Simulation summary

ZnGeAsP in Cc, manganese incorporated on the zinc sublattice (Mn_Zn), optimal growth conditions for forming the defect by r2SCAN with HSE06 band edges (remark: further charges may be stable) → formation energy at the VBM for charge state +1 0.59 eV, formation energy at the VBM for charge state 0 0.43 eV